First-principles data

Compound & Theory & Remark & Result \\
\hline
stack of two VIrTe4 monolayers & r2SCAN+rVV10 & this method failed a lab check: work of separation & energy per unit area required to separate the layers 0.416 J/m2 \\
SnO2(101) on Rb2S(111) & r2SCAN+rVV10 & - & work per unit area to separate the interface into two free surfaces 0.470 J/m2; shortest interatomic distance across the interface 2.89 Å; interfacial dipole 2.52 eV \\